Q: What does HSE06 give for Co2Fe2PdPtNi2 (space group P2/m) (remark: doubtful: it includes the strain energy of another functional's geometry)?
A: The ΔH_mix relative to CoFePdNi (P2/m) and CoFePtNi (P2/m) is -0.906 meV/atom.